DFT results

When tetragonal CuAl2 [P4/mmm, No. 123] is calculated with DFT-PBE, the mean density of states in a window of roughly ±0.2 eV centred on EF is 0.306 states/eV per atom and the average vF is 10.02 10⁵ m/s. When orthorhombic RhRu2 [Immm, No. 71] is calculated with DFT-PBE, the crystallographic density Dx is 12.17 g cm⁻³, the average nearest-neighbour interatomic distance is 2.671 Å, the lattice parameter a is 2.694 Å, the unit-cell parameter b is 3.810 Å, the lattice parameter c is 8.109 Å and the mean bond length between the Rh site and its 12 nearest neighbours is 2.702 Å.